Simulation summary

BP (111)B/InGaN$_2$ (010) [wurtzite (10-10)] heterojunction by r2SCAN+rVV10 with HSE06 band edges => valence band step from InGaN$_2$ to BP 0.70 eV, conduction band step from InGaN$_2$ to BP 1.05 eV